We ran r2SCAN meta-GGA on a (001) film of Au6Ag5In (~12 Å slab cut parallel to {110} of the tetragonal parent structure, with Hg occupying the outermost Au sites) (remark: doubtful) and found that its N(E) within ~0.2 eV of E_F is 0.292 states/eV per atom. When YbMgGe [Pnma] is calculated with DFT (PBEsol), the N(E) within ~0.4 eV of E_F is 4.831 states/eV per atom. We ran r2SCAN+D3(BJ) on Hf2ZrS5Te [P1, no. 1] (remark: doubtful) and found that its average electron effective mass is 0.61 m_e. We ran r2SCAN+SOC on the neutral V(Nb) defect (site 3 of 4) in TaNb7N5 [Amm2, no. 38] (vs. pure elements, 26 atoms/cell) (remark: doubtful: it includes the strain energy of another functional's geometry) and found that its formation energy E_f is 1.90 eV. We ran PET-OMat-S+D3(BJ) (machine-learned potential) on BaPb2Br3I3 [P-6, no. 174] and found that its polycrystalline shear modulus in the Voigt-Reuss-Hill approximation is 13.96 GPa, its Hill-averaged Young's modulus is 36.83 GPa, its ω_max(Γ) of the simulation cell is 134.2 cm^-1, its VRH Poisson's ratio is 0.319, its v_L (polycrystal) is 2.846 km/s and its S-wave velocity of the polycrystalline material is 1.466 km/s. When the (1 1 0) surface of Fe5Pt4Ni [Pmmm, no. 47] (4.3 Å thick film) is calculated with HSE06 hybrid DFT, the WF is 4.57 eV. We ran r2SCAN meta-GGA on the (0 0 1) surface of Zr2Nb2C3 [C2/m, no. 12] (16.0 Å thick film) and found that its N(E) within ~0.2 eV of E_F is 0.486 states/eV per atom. When BaPdSe2 [Cmcm, no. 63] is calculated with WC, the computed band-gap energy is 0.00 eV. We ran MACE-MPA-0 (machine-learned potential) on the (010) surface of TaRuSi [P21/m] (5.6 Å film) and found that its surface formation energy is 2.69 J/m². We ran DFT (PBEsol) on the (010) surface of Cd5S3Se2 [Cm] (6.3 Å film) and found that its VBM depth below vacuum is 5.76 eV. When the (1 0 0) surface of ordered InP0.6Sb0.4 [C2, no. 5] (9.7 Å thick film) is calculated with DFT-LDA, the electron affinity (EA) is 3.47 eV. We ran vdW-DF-cx on the (0 1 0) surface of KBr2 [C2/m, no. 12] (7.4 Å thick film) and found that its computed band-gap energy is 2.09 eV. When Sn6Te2Se3 [C2, no. 5] is calculated with DFT (PBEsol), the N(E) within ~0.4 eV of E_F is 0.382 states/eV per atom. When the neutral V(Zr) defect (15-fold site) in Zr3IrN [Cmcm, no. 63] (30-atom host supercell) is calculated with r2SCAN meta-GGA, the max. displacement of host atoms is 0.187 Å. We ran DFT (PBEsol) on a neutral Sr vacancy in Na2SrO2 [P-3m1] (45-atom cell, from the pure elements) and found that its formation energy E_f is 7.61 eV. We ran DFT (PBEsol) on Fe3RhCo2 [P4/mmm, no. 123] and found that its magnetic moment is 2.16 μB/atom.